Q: What does PBE give for a (110) slab of tetragonal PbSn$_{4}$Te$_{5}$ [#139] (9.7 Å film)?
A: The surface energy per unit area is 0.16 J/m^2.

Q: What does PBE give for a (11-20) slab of rhombohedral InGaNAs [#160] (7.6 Å film)?
A: The surface energy per unit area is 0.52 J/m^2.

Task: estimate the r2SCAN+SOC result for a (010) slab of orthorhombic ZrTiSi$_{2}$ [#31] (13.4 Å film) (remark: doubtful: it includes the strain energy of another functional's geometry).
Answer: surface energy per unit area 2.57 J/m^2

Q: What does rigid-ion Morse (force field) give for a (11-20) slab of trigonal MgZnO$_{2}$ [#156] (9.8 Å film)?
A: The surface energy per unit area is 1.27 J/m^2.

Q: What does PET-OMat-S (machine-learned potential) give for a (11-20) slab of trigonal Ba$_{2}$SrSi$_{6}$ [#164] (6.0 Å film)?
A: The surface energy per unit area is 0.52 J/m^2.

Task: estimate the r2SCAN+D3(BJ) result for a (11-20) slab of rhombohedral MgCd$_{4}$Se$_{5}$ [#160] (6.5 Å film) (remark: doubtful: it includes the strain energy of another functional's geometry).
Answer: surface energy per unit area 0.52 J/m^2

Task: estimate the PBE result for a (010) slab of monoclinic Bi$_{4}$AsTe$_{4}$I [#12] (6.5 Å film).
Answer: surface energy per unit area 0.30 J/m^2

Task: estimate the PET-OMAD-S (machine-learned potential) result for the (010) surface of MnP-type PtGe [Pnma] (7.4 Å film).
Answer: surface energy per unit area 1.38 J/m^2

Q: What does PBE give for a (010) slab of orthorhombic Pd$_{5}$PtGe$_{3}$ [#38] (11.5 Å film) (remark: doubtful: it includes the strain energy of another functional's geometry)?
A: The surface energy per unit area is 1.31 J/m^2.

Task: estimate the PET-OMAD-S (machine-learned potential) result for the (10-10) surface of wurtzite AlN [P63mc] (8.1 Å film).
Answer: surface energy per unit area 2.24 J/m^2

Q: What does PET-MAD-S 1.6 (machine-learned potential) give for a (11-20) slab of WC-type TaC [#187] (7.6 Å film)?
A: The surface energy per unit area is 2.83 J/m^2.
In the lab, TaC (phase not stated) shows a mean surface energy of 1.29 J/m² (1373 K).

Task: estimate the PBEsol result for the (111) surface of Rh [Fm-3m] (8.7 Å film).
Answer: surface energy per unit area 2.44 J/m^2

Task: estimate the PBE result for a (010) slab of monoclinic AgAl$_{3}$ [#12] (8.9 Å film).
Answer: surface energy per unit area 0.81 J/m^2

Q: What does PBE give for a (100) slab of tetragonal LiCu$_{3}$ [#139] (5.5 Å film)?
A: The surface energy per unit area is 1.11 J/m^2.

Q: What does SevenNet-l3i5 (machine-learned potential) give for the (110) surface of LaSO [Cmce] (13.4 Å film)?
A: The surface energy per unit area is 0.80 J/m^2.

Task: estimate the PBEsol result for a (11-20) slab of hexagonal AgAl [#187] (5.9 Å film) (remark: doubtful: it includes the strain energy of another functional's geometry).
Answer: surface energy per unit area 1.00 J/m^2